First-principles data

We ran r²SCAN+SOC on a bismuth dopant on a tungsten site (BiW) in Nb3WMo4 (#123) (1 in 4) (remark: doubtful: it includes the strain energy of another functional's geometry) and found that its substitution energy is 3.10 eV.

When the (11-20) surface of Cr2WMoN4 (P-6m2) (5.6 Å film) is calculated with PBEsol+DMFT, the maximum PM-phase persistent d-shell moment is 1.488 μB, the maximum equal-time d-shell moment is 2.428 μB and the mass enhancement m*/m is 1.995.

We ran LDA on scheelite-type SrMoO4 (#88) and found that its theoretical max. energy gap near EF is 3.655 eV and its theoretical energy separation between the highest filled and lowest empty states is 3.655 eV.

When a tungsten dopant on a zirconium site (WZr) in Hf3Zr2CN4 (#12) (1 in 6) is calculated with r2SCAN, the a is 5.580 Å, the lattice constant b is 3.222 Å, the c is 13.30 Å, the mean distance between the dopant and its 6 nearest neighbours is 2.278 Å and the per-atom volume change ΔV/V0 is -1.275 %.

When HfZr2AlN (Cmcm) is calculated with MS-PBEl, the heat of formation is -0.97 eV/atom.

When a tin dopant on a bismuth site (SnBi) in ordered BiSbSe0.5Te2.5 (#12) (1 in 6) is calculated with N12 (remark: doubtful: it includes the strain energy of another functional's geometry), the substitution energy is 0.33 eV.

We ran MGGAC on ordered LaZnSi0.5Ge0.5 (#12) and found that its electronic DOS in a window of about ±0.4 eV centered on the Fermi energy is 0.561 states/eV per atom.

When a zirconium dopant on a bismuth site (Zr_Bi) in tetragonal scheelite BiVO4 (#88) (1 in 4) is calculated with r2SCAN, the total magnetization of the cell is 1 μB and the highest spin magnetic moment among all atomic sites is 0.733 μB.